N at the Σ5 (210)[001] symmetric tilt grain boundary of Cu (fcc), interstitial site, solute coverage 1.17 atoms/nm² | r2SCAN | min. N-Cu interatomic distance, d_min 1.94 angstrom | Bader-analysis charge state of the nitrogen solute (negative = electrons gained) -1.24 e | segregation-induced normal expansion of the grain boundary, relative to the undecorated boundary 0.08 angstrom